- rock-salt HfN in Fm-3m: r2SCAN + Boltzmann transport (remark: this method missed its lab check) electron mean free path λ at 295 K, from the ρλ product and the phonon-limited resistivity 4.29 nm, current-weighted average mean free path of electrons at 295 K 4.43 nm
- Ge in Fd-3m, cubic, Ga substituting for Ge at an intrinsic stacking fault (ISF) on (111), charge 0, with its carrier, as in a heavily doped crystal, relative to its site in the bulk: HSE06 on r2SCAN geometries (VASP) (remark: not checked against measurements; the cell has little or no gap) E_site at d = 0.4 Å from the fault center (hexagonal layer) -0.046 eV, E_site at d = 2.9 Å from the fault center (hexagonal layer) -0.042 eV
- Ru(cyclo[CH2CHCHCHCHCH])(PhEt) adsorbed on Ru(0001), PhEt: ethylbenzene: RPBE//rev-vdW-DF2 (remark: the same calculation in rev-vdW-DF2 missed its lab check) E_form (ref. Ru(s), CH4(g), H2(g)) 16.86 eV
- Ti in place of one Si atom in the top plane of the Co/Si-terminated CoSi(100) surface: rev-vdW-DF2 (remark: this method missed its lab check on pure metals) energy change on moving the impurity to this site from an equivalent site 4.4 Å below the surface 0.03 eV
- gas-phase reaction B(OH)3 → B(OH)2 + OH: PBE0-D3(BJ) (remark: not checked against measurements) bond dissociation enthalpy at 298 K 596.8 kJ mol⁻¹, reaction entropy at 298 K and 1 bar 167 J/(mol K)
- polar orthorhombic (Pca21) ZrO2 with Sc on 18.8% of the cation sites and compensating vacancies on 4.69% of the O sites, stress-free, one quasi-random Zr26Sc6O61 cell, single domain, axis 1 the long one and 3 along the polarization as counted from fluorite: r2SCAN meta-GGA (remark: not checked against measurements; a more distorted form of the stress-free polar phase is lower; functionals disagree widely) piezoelectric modulus d33 1.0 pm/V, effective thin-film piezoelectric constant d33,f, clamped in plane, along c 0.99 pm/V
- elementary step Mo(N(CH3)2)4* → Mo(CH3NCH2)(N(CH3)2)3* + H* on the Si-covered Mo(110) surface (14.3 Si atoms nm⁻²), 1.75 nm² cell: harmonic transition-state theory on optB88-vdW//rev-vdW-DF2 (remark: the same calculation in rev-vdW-DF2 missed its lab check on clean surfaces' barriers; includes a transfer of charge that depends on the cell, and is probably overstated) decadic logarithm of the forward rate coefficient in s⁻¹ at 200 °C 6.2, decadic logarithm of the forward rate coefficient in s⁻¹ at 300 °C 7.3, decadic logarithm of the forward rate coefficient in s⁻¹ at 400 °C 8.0
- CH3CH2CH2CH3* ⟶ CH3CH2CH2CH2* + H* dissociation on the mixed Ru/Si-terminated (110) facet of RuSi (CsCl type): r2SCAN+rVV10//rev-vdW-DF2 (remark: not checked against measurements) ΔE_rxn (species adsorbed separately) 0.56 eV
- clean (0001) face of Al2O3 in the alpha phase, reacted H2S (split into SH (on Al) and H (on O)), coverage 0.73 per nm²: r2SCAN on r2SCAN+rVV10 geometries (remark: other products may be lower) ΔVL on adsorption with respect to the adsorbate-free substrate 0.57 eV
- CoSi2 in Fm-3m, cubic, Nb(i): RPBE (remark: not checked against measurements) E_f − E_f,min for Nb sites, Co-rich limit bounded by zero native defect formation energy 0.00 eV, E_f − E_f,min for Nb sites, Si-rich limit bounded by zero native defect formation energy 0.00 eV, formation energy relative to the most stable Nb site, at the midpoint of the chemical potential range 0.00 eV
- amorphous-phase ZrSiO4, reaction Zr-O + H2O → Zr-OH + H-O of one molecule with one Zr-O bond, at one 2.23 Å bond picked as typical, with the attacked Zr bonded to 7 O, and the leaving O to 4 Zr at angles of 97°, 109° and 140° to the bond: PBE0-D3(BJ) on r2SCAN+rVV10 geometries (remark: not checked against measurements; a learned potential made the glass; other bonds change too; the search is unsure in glasses with a metal) insertion energy of the intact molecule from the gas phase to a site beside the bond in the empty glass -0.72 eV
- SrCu2Sn2 in C2/m, monoclinic, r2SCAN structure, axes b < c < a: HSE06 + Boltzmann transport with a constant mean free path (remark: the same calculation in r2SCAN missed its lab check) direction-averaged ordinary low-field Hall coefficient R_H at 295 K (negative for electrons) 2.26 ×10⁻¹⁰ m³/C
- nitrogen incorporated in place of oxygen in a low-density amorphous InGaZnO4 network (mass density 5.24 g/cm³), at an O site originally bonded to Ga at 1.82 Å, In at 2.15 Å, In at 2.19 Å: DD-PBE0 (remark: a learned potential made the glass; not checked against measurements, and a related check on crystals missed; one site in one model) (+/−) level's depth below the conduction band minimum 1.45 eV, (+/−) level relative to the valence band maximum 2.36 eV
- T-phase (P42/nmc) HfO2 (110) film with 6 layers of metal ions and vacuum on both sides, indexed on a 3.6 × 3.6 × 5.2 Å cell, bare, held to its symmetry: r2SCAN on r2SCAN+rVV10 geometries (remark: not checked against measurements; keeps its phase only while its symmetry is held) specific surface energy (mean of both faces) 2.00 J m⁻², E − E(bulk monoclinic P21/c) 688.5 meV per cation, unsigned vacuum potential jump ΔV_vac between opposite faces 0.00 eV
- B-Ta2O5 in C2/c, interstitial Mo: HSE06 hybrid DFT closest molybdenum–oxygen distance, charge state +6 1.78 Å, closest molybdenum–oxygen distance, charge state +5 1.79 Å, closest molybdenum–oxygen distance, charge state +4 1.89 Å, closest molybdenum–oxygen distance, charge state +3 2.04 Å, closest molybdenum–oxygen distance, charge state +2 2.07 Å, closest molybdenum–oxygen distance, charge state +1 2.05 Å
- Nb–Ag pair (neutral atoms, isolated), lowest electronic state found, spin-unrestricted: scalar-relativistic PBE0 (remark: unlike r2SCAN's) net unpaired electron count at an internuclear distance of 0.5 Å 4
- gas-phase addition of BCl3 to MoOCl4 to form Mo(BCl2O)Cl5: ωB97X-D3(BJ) product B-Cl distance for the bond that was broken 3.96 Å, Mayer's bond order for the ruptured boron-chlorine bond in the reaction product 0.00, interatomic distance R(Mo-Cl) of the newly created bond in the product 2.27 Å, product Mayer bond order for the newly created Mo–Cl bond 1.20, interatomic distance R(B-O) of the newly created bond in the product 1.37 Å, product Mayer bond order for the newly created B–O bond 1.11
- dissociative electron attachment to gas-phase CI3 yielding CI2⁻ + I: PBE0-D3(BJ)//ωB97X-D3(BJ) (remark: not checked against measurements) thermochemical threshold at 0 K -0.22 eV
- TaNiP2 in Pnma, r2SCAN structure, axes b < a < c: r2SCAN + Boltzmann transport with a constant mean free path (remark: not checked against measurements) three-axis-averaged transverse orbital Δρ/ρ(0) at Bℓ = 100 T nm (ℓ the mean free path) 1.9 %, three-axis-averaged transverse orbital Δρ/ρ(0) at Bℓ = 1000 T nm (ℓ the mean free path) 55 %, orbital LMR at B × MFP = 100 T nm (mean of three axes) 0.97 %, orbital LMR at B × MFP = 1000 T nm (mean of three axes) 24 %
- amorphous SiO2 slab bearing 4.1 OH per square nanometer of surface, band of the umbrella of CH3 bonded to C (mixed with the wag of CH2 bonded to C and N; 4 modes per cell) at the reacting site before the step O-H* + O-Hf(NEtMe)3* → (O)2Hf(NEtMe)2* + HNEtMe (earlier: Hf(NEtMe)4 binds at O-H and loses NEtMe as HNEtMe), 1.5 nm² cell: r2SCAN+rVV10 (remark: not checked against measurements; one small patch, and a learned potential made the glass) out-of-plane IR intensity per cell 17 km/mol
- bilayer of MoSSe (Se-Mo-S from the bottom) on MoSe2 in AbA AcA stacking, sites lettered from the bottom, anions in capitals, strained to a common lattice: optB86b-vdW (remark: not checked against measurements) electrostatic potential of the top vacuum region relative to the bottom one -740.0 mV
- He–Cs pair (neutral atoms, isolated), lowest electronic state found, classical scattering by the repulsive part of the potential, by centre-of-mass energy: scalar-relativistic MP2 (remark: not checked against measurements) elastic momentum-transfer cross section Q_m at 100 eV 2.07 Å², elastic momentum-transfer cross section Q_m at 300 eV 1.01 Å², elastic momentum-transfer cross section Q_m at 1000 eV 0.393 Å², elastic momentum-transfer cross section Q_m at 3000 eV 0.146 Å²
- one F atom replacing one O atom in amorphous In-Ga oxide (In:Ga atomic ratio 3:1), at an O site originally bonded to Ga at 1.81 Å, Ga at 1.99 Å, In at 2.10 Å: HSE06 (relaxed in HSE06) (remark: a learned potential made the glass; not checked against measurements; one site in one model; includes a lasting rearrangement of the glass) (+/−) level's depth below the conduction band minimum -0.92 eV
- sinoite (Si2N2O), (H(i) + P(Si)) complex, charge 0: r2SCAN meta-GGA (remark: such values missed their lab check) initial-state Si 2p BE shift vs. pristine bulk (one atom at 3.7 Å from the defect center, lower-valued of 2 distinct environments there) -0.11 eV, initial-state Si 2p core-level binding energy shift relative to the pristine crystal for an atom 3.7 Å from the defect center (higher value of 2 inequivalent site types at that distance) 0.05 eV, initial-state N 1s core-level binding energy shift relative to the pristine crystal for an atom 4.1 Å from the defect center -0.20 eV, initial-state N 1s core-level binding energy shift relative to the pristine crystal for an atom 4.2 Å from the defect center -0.13 eV
- adsorbed SiI3CH2CHCH2 on Si-terminated NiSi2(111): r2SCAN+rVV10//rev-vdW-DF2 (remark: the same calculation in rev-vdW-DF2 missed its lab check) adsorption energy (negative values indicate binding) -1.44 eV, formation energy relative to CH4(g), SiH4(g), HI(g) and H2(g) -0.36 eV
- midpoint of the 1/6[11-2](111) slip path in a random fcc Cu0.75Ni0.25 alloy, without segregation: r2SCAN meta-GGA (remark: this method probably overstates the magnetism; rough) dilation normal to the fault plane 0.05 Å
- amorphous In-Ga-O with In:Ga = 1:5, O atom (bonded to 3 Ga at 1.82 to 2.01 Å), defect-free, quenched sample 2: r2SCAN with semicore states (remark: such values missed their lab check; a learned potential made the glass; the sign means little, as η is near 1) electric quadrupole coupling constant C_Q of the O-17 nucleus 4.40 MHz
- GaCl3 adsorbed on bare NiSi(010), in the setting Pnma, whose b is the shortest axis, coverage 0.89 per nm², intact: r2SCAN+rVV10 (remark: partly dissociated, with a bond stretched by over 18%; the thin slab distorts; the surface is metastable, as it has a lower form; at best metastable, as a reacted form is lower in r2SCAN+rVV10) net QTAIM charge of the adsorbate -0.83 e, Δφ upon adsorption 0.60 eV
- GaN(0001) with an overlayer of Al2O3, N atom (bonded to 3 Ga at 1.94 to 1.98 Å and 1 Al at 1.99 Å; 2.4 Å from the defect's centre; 0.7 Å into the GaN from the interface at the N face (000-1) of GaN) at interstitial H (charge -1; 2.2 Å into the GaN from the interface at the N face (000-1) of GaN) in a stack: HSE06 ΔSCF (remark: atoms' shifts narrowly missed their lab check; one small model of the interface; the glass has partly ordered) ΔBE(N 1s) vs. the interior average of defect-free GaN -0.98 eV
- amorphous Si3N4 with 4.3×10¹⁴ cm⁻² NH2 and 4.3×10¹⁴ cm⁻² NH, tricarbonyl(trimethylenemethane)ruthenium adsorbed on a full inhibitor layer of butanal (bound by butanal → C4H8O*; 0.9 per nm²), 1.16 nm² cell: transition-state theory on optB88-vdW//r2SCAN+rVV10 (remark: not checked against measurements; one patch of a glass that a learned potential made; the slab has a lower form; with estimated vibrations) activation energy for molecular desorption from the Arrhenius equation at 250 °C 0.80 eV, base-10 logarithm of the rate constant for desorption of the intact molecule in s⁻¹ at 150 °C 8.1, base-10 logarithm of the rate constant for desorption of the intact molecule in s⁻¹ at 250 °C 9.9, base-10 logarithm of the rate constant for desorption of the intact molecule in s⁻¹ at 350 °C 11.1
- amorphous In-Ga-O with In:Ga = 1:1, 12 O atoms (those within 4 Å of the defect) at an O vacancy (charge +2; the missing O was bonded to 1 In and 2 Ga; nearest metals Ga at 2.3 Å, Ga at 2.3 Å, Ga at 2.6 Å, Ga at 2.8 Å and In at 3.1 Å): r2SCAN meta-GGA (remark: not checked against measurements; a learned potential made the glass; without the cell's charged background, about 0.2 eV higher per unit of positive charge) mean initial-state chemical shift in O 1s binding energy with respect to the same sites in the defect-free host 0.20 eV
- SiH3O⁺ (rearranged structure) + SnCl3⁻ ion-pair channel of electron collisions with SnCl3(OSiH3) in the gas phase: ωB97M-V//ωB97X-D3(BJ) (remark: not checked against measurements) thermochemical threshold at 0 K 5.82 eV